Calculated properties

Within r2SCAN, Ag2Au8Ca (C2/m) is found to have an absorption of a small sphere in water (400 to 700 nm) of 30 μm²/μm³ and an absorption of a small sphere in water (700 to 1350 nm) of 2.5 μm²/μm³.
Fe8Ir (I4/mmm) was studied in r2SCAN, where its absorption of a small sphere in water (400 to 700 nm) equals 14 μm²/μm³ and its absorption of a small sphere in water (700 to 1350 nm) equals 5.2 μm²/μm³.
Within r2SCAN, Au4Ga3GeSr2 (P-4m2) is found to have an absorption of a small sphere in water (400 to 700 nm) of 24 μm²/μm³ and an absorption of a small sphere in water (700 to 1350 nm) of 3.9 μm²/μm³.
Within r2SCAN+rVV10, GeTe5Y6 (C2/m) is found to have an absorption of a small sphere in water (400 to 700 nm) of 13 μm²/μm³ and an absorption of a small sphere in water (700 to 1350 nm) of 20 μm²/μm³.
AcCuSb2 (P4/nmm) was studied in r2SCAN+rVV10, where its absorption of a small sphere in water (400 to 700 nm) equals 11 μm²/μm³ and its absorption of a small sphere in water (700 to 1350 nm) equals 8.3 μm²/μm³.
Within r2SCAN, P2SeY3 (P-3m1) is found to have an absorption of a small sphere in water (400 to 700 nm) of 7.4 μm²/μm³ and an absorption of a small sphere in water (700 to 1350 nm) of 20 μm²/μm³.
Within r2SCAN, NiRh6V (I4/mmm) is found to have an absorption of a small sphere in water (400 to 700 nm) of 6.3 μm²/μm³ and an absorption of a small sphere in water (700 to 1350 nm) of 1.7 μm²/μm³.
Ca2Cu3Si5 (Ibam) was studied in r2SCAN, where its absorption of a small sphere in water (400 to 700 nm) equals 12 μm²/μm³ and its absorption of a small sphere in water (700 to 1350 nm) equals 6.0 μm²/μm³.